Formula & Space group & Functional & Bulk modulus B [GPa] \\
\hline
tetragonal CsLiSe & P4/nmm & DFT (LDA) & 25 \\
tetragonal MgIn$_2$GeN$_4$ & I$\bar{4}$2m & PET-MAD-S 1.6+D3(BJ) (machine-learned potential) & 148 \\
trigonal ZrTi$_2$Os$_3$ & P$\bar{3}$m1 & DFT (PBEsol) & 250 \\
tetragonal In$_5$Ga$_2$P$_7$ & I$\bar{4}$m2 & DFT (PBEsol) & 71 \\
monoclinic cadmium pyroantimonate & C2/m & Hartree-Fock & 99 \\
hexagonal Zr$_4$InSnN$_2$ & P$\bar{6}$m2 & PET-OMat-S (machine-learned potential) & 128 \\
tetragonal Hf$_2$ZrNbN$_4$ & P4mm & DFT (PBEsol) & 287 \\
trigonal MgHgTe$_2$ & P3m1 & PET-MAD-S 1.6 (machine-learned potential) & 37 \\